{"compound": "Ta₃Al₂C(110)/Au(110) interface", "method": "r2SCAN+rVV10", "work of separation [J m⁻²]": 3.94, "minimum distance across the interface d_min [Å]": 2.47, "Φ(Ta₃Al₂C) − Φ(Au) [eV]": -0.92}
{"compound": "AlCr–a-HfSiO₄ interface", "method": "r2SCAN", "remark": "a learned potential made the glass", "Φ_m of the separated electrode [eV]": 4.212, "unrelaxed interfacial separation energy per unit area [J m⁻²]": 1.154}
{"compound": "Ni(001)/rutile-structured GeO₂(101) stack", "method": "r2SCAN+rVV10", "equilibrium interface separation d_eq [Å]": 1.32}
{"compound": "hexagonal C(0001)/AgGaS₂(110) interface", "method": "r2SCAN+rVV10", "minimum distance across the interface d_min [Å]": 3.45, "interfacial dipole [eV]": -0.21}
{"compound": "InP(111)A/AlSb(111)B stack, fit 3", "method": "r2SCAN+rVV10 with dielectric-dependent hybrid r2SCAN band edges", "remark": "not checked against measurements", "hole barrier from InP into AlSb [eV]": -0.61, "electron barrier from AlSb into InP [eV]": -0.75}
{"compound": "trigonal La₂O₃(0001)/Au(100) interface", "method": "r2SCAN+rVV10", "remark": "an idealized interface; this method failed its lab check", "clamped-ion inverse interface capacitance [m²/F]": 1.3, "ΔEOT in the optical (ion-clamped) limit [Å]": 0.5}
{"compound": "a-Be₀.₇Nb₀.₃O₁.₄₅/Si interface", "method": "dielectric-dependent PBE0", "remark": "a learned potential made the glass; this method failed its lab check", "calculated gate dielectric bandgap [eV]": 6.040}
{"compound": "Si→Sb substitution at the TiSi(010)/Si(110) junction interface", "system": "sheet concentration of 1.59×10¹⁴ atoms/cm²", "method": "r2SCAN", "remark": "the contact is strongly strained; an idealized interface; this method failed its lab check", "site energy w.r.t. the main interface site (substitutional, bulk-like Si) [eV]": 1.40, "substitutional impurity energy in the fifth atomic plane of silicon, referenced to the principal interfacial site [eV]": 1.31, "energy at the substitutional site in the third Si atomic layer relative to the main interface site [eV]": 1.09, "energy for Si-site substitution in the second atomic layer of Si with respect to the main interfacial site [eV]": 0.74, "E(Si site, 1st atomic layer of Si) − E(main interface site) [eV]": 0.00, "E(Si site, bulk TiSi) − E(main interface site) [eV]": 2.34}
{"compound": "Pb(111)/tetragonal zirconia-structured HfO₂(101) stack", "method": "r2SCAN+rVV10", "equilibrium interface separation d_eq [Å]": 2.75}
{"compound": "Pt₇Cu–Ge(110) interface", "method": "r2SCAN with HSE06 band edges", "remark": "this method failed its lab check", "Schottky barrier height for electrons [eV]": 0.78, "Schottky barrier height for holes [eV]": -0.13}
{"compound": "WSi2 on AlN(10-10)", "method": "r2SCAN with HSE06 band edges", "remark": "this method failed its lab check", "Schottky barrier height for electrons [eV]": 2.20, "Schottky barrier height for holes [eV]": 3.41}
{"compound": "Ta₂C–H-terminated diamond(111) interface", "method": "r2SCAN with HSE06 band edges", "remark": "this method failed its lab check", "Schottky barrier height for electrons [eV]": 3.20, "Schottky barrier height for holes [eV]": 2.10}